1. gaseous PtHMe3⁺, doublet, cation of: hydridotrimethylplatinum: ωB97X-D3(BJ) largest C-Pt-H angle 100 degrees